{"compound": "hexagonal F1 K2 N1", "space_group": "P-6m2", "system": "pressurized to 5 GPa", "method": "WC", "calculated band gap [eV]": 0.0}